Calculated properties

According to r2SCAN, Ir<sub>3</sub>Se<sub>8</sub> (space group R-3, No. 148) has a reflectivity (450 nm) of 45 %, a reflectivity (550 nm) of 46 %, a reflectivity (633 nm) of 43 % and a reflectivity (650 nm) of 42 %.